First-principles data

PBEsol on HSE06 geometries run on monoclinic hafnia [#14], Se_O, charge -1, spin 1/2, on the O site with 3 Hf at a mean 2.08 Å, about C1 symmetry, nucleus: Hf with 7 O at 2.04 to 2.26 Å, 6.71 Å from the atom with the most spin (remark: hardly checked against measurements for such a metal; the orbital term is left out, and may be large; the isotropic part lacks core polarization) finished: A_iso(¹⁷⁷Hf) = 10.2 MHz, axial part (A∥ − A_iso)/2 of the ¹⁷⁷Hf hyperfine tensor = 0.15 MHz